First-principles data

Compound, Case, Functional, Remark, Result
H/Si(110) (H-capped everywhere but the reacting site), "band of the bend of SiH bonded to three Si (4 modes per cell) at the reacting site after the step Cl* + H* → HCl(g) (at two bonded surface atoms (Si-Cl and Si-H)), 1.3 nm² cell", DFT-PBEsol, not checked against measurements; the product may have lower forms, "infrared intensity (per cell, field normal to the surface) 1.4 km/mol"
amorphous SiO2 with 4.1 OH per nm², "band of the Si-O stretch of OH bonded to Si (mixed with the motion of the slab's own bonds; the lower in wavenumber of 2 such; one mode per cell) at the reacting site before the step O-H* + SiCl4 → O-SiCl3* + HCl, 1.5 nm² cell", DFT-PBEsol, "not checked against measurements; one small patch, and a learned potential made the glass; less sure, as it couples to atoms that were held; rough, from few k-points", "infrared intensity (per cell, summed over both in-plane directions) 77 km/mol"
"β-Si3N4(10-10) (NH2: 4.5 nm⁻², NH: 4.5 nm⁻²)", "band of the scissor of NH2 bonded to Si (6 modes per cell), 1.3 nm² cell", HSE06-D3(BJ), not checked against measurements, "infrared intensity (per cell, field normal to the surface) 130 km/mol"